Simulation summary

Cs3AgCa2F9 [C2/m] / DFT (r2SCAN) / μ_0M_s: 0.043 T
UMn₂CeO₈ [I4̄, tetragonal] / r²SCAN+U / μ_0M_s: 0.64 T
V₂TlCl₈ [C2/m, monoclinic] / r²SCAN+U+rVV10 / μ_0M_s: 0.11 T / spin polarisation at the Fermi level: 100 %
Ni₂Y₇Te₂ [Imm2, orthorhombic] / DFT (r2SCAN) / μ_0M_s: 0.036 T / spin polarisation at the Fermi level: 18 %
AlGa₂Y₂ [Immm, orthorhombic] / DFT (r2SCAN) / μ_0M_s: 0.059 T / spin polarisation at the Fermi level: 1 %
cubic trivanadium silicide / DFT (r2SCAN) / μ_0M_s: 0.17 T / spin polarisation at the Fermi level: -32 %
Sr₃As [R3̄m, rhombohedral] / r²SCAN+rVV10 / μ_0M_s: 0.045 T / spin polarisation at the Fermi level: -20 %
GaCo₃ [P6₃/mmc, hexagonal] / DFT (r2SCAN) / μ_0M_s: 1.27 T / spin polarisation at the Fermi level: -73 %
Y6Au2Se [P21/c] / DFT (r2SCAN) / μ_0M_s: 0.067 T / spin polarisation at the Fermi level: 2 %
Pt₄Ni₅Fe₂ [C2/m, monoclinic] / DFT (r2SCAN) / μ_0M_s: 0.96 T / spin polarisation at the Fermi level: -58 %
RhCoAc₂O₆ [P2₁/c, monoclinic] / r²SCAN+U / μ_0M_s: 0.36 T / spin polarisation at the Fermi level: -100 %
Fe₄Hf₅Sc [P4/mmm, tetragonal] / DFT (r2SCAN) / μ_0M_s: 0.22 T / spin polarisation at the Fermi level: 54 %